First-principles data

* 3C-SiC (space group F-43m), (110) surface, 10.8 Å film, hydrogen-capped: HSE06@PBE CBM depth below vacuum 2.92 eV
* Pt2PbO4 (space group P-1), point defect Sn_Pt (site 3 of 4), sublattice concentration 1/8: DFT-PBE (remark: doubtful: it includes the strain energy of another functional's geometry) substitution energy -0.54 eV
* AgInFe4O8 (space group I-4m2), point defect O_i^{×}, cell size N_atoms = 28: WC (remark: doubtful) total magnetic moment per cell 0.480 μB, highest spin magnetic moment among all atomic sites 3.761 μB
* MgCdZnTe3 (space group P63mc), (10-10) slab, 11.6-Å-thick slab: MACE-MPA-0+D3(BJ) (machine-learned potential) surface energy per unit area 0.34 J m⁻²
* TaWMo (space group Fmm2), (010) slab, 4.5-Å-thick slab: DFT-PBE (remark: doubtful: it includes the strain energy of another functional's geometry) surface energy per unit area 2.82 J m⁻²
* Li3Bi (space group P63/mmc), point defect V_Li^{×} (11-fold site), 24-atom host supercell, Li-rich regime: PBE+D4 (remark: doubtful: it includes the strain energy of another functional's geometry) defect formation energy 1.36 eV
* WMoSe4 (space group C2/m), sheet, 2 layers: PBE+D3(BJ) energy of cleavage 0.58 J m⁻²
* ordered Hf0.375Zr0.125Ti0.5Si (space group Pm), point defect V_Ti^{×} (site 1 of 4), cell size N_atoms = 32: DFT (r2SCAN) mean density of states in a window of roughly ±0.4 eV centred on E_F 0.406 states/eV per atom